Calculated properties

ZnSbAsO6 (space group P312) by NEVPT2 -> Ni²⁺ ³A_2 → ³T_2 transition energy 0.69 eV, Ni²⁺ ³A_2 → ³T_1(F) transition energy 1.18 eV, Ni²⁺ ³A_2 → ³T_1(P) transition energy 2.92 eV
wadsleyite (Mg2SiO4) (space group Imma) by NEVPT2 -> Ni²⁺ ³A_2 → ³T_2 transition energy 1.16 eV, Ni²⁺ ³A_2 → ³T_1(F) transition energy 1.95 eV, Ni²⁺ ³A_2 → ³T_1(P) transition energy 3.54 eV
Cs2Mg2Mo3O12 (space group P213) by NEVPT2 -> Ni²⁺ ³A_2 → ³T_2 transition energy 0.96 eV, Ni²⁺ ³A_2 → ³T_1(F) transition energy 1.63 eV, Ni²⁺ ³A_2 → ³T_1(P) transition energy 3.27 eV
tetragonal Zn₂ThSi₄O₁₂ (space group P4/nbm, tetragonal) by NEVPT2 -> Ni²⁺ ³A_2 → ³T_2 transition energy 0.75 eV, Ni²⁺ ³A_2 → ³T_1(F) transition energy 1.38 eV, Ni²⁺ ³A_2 → ³T_1(P) transition energy 3.09 eV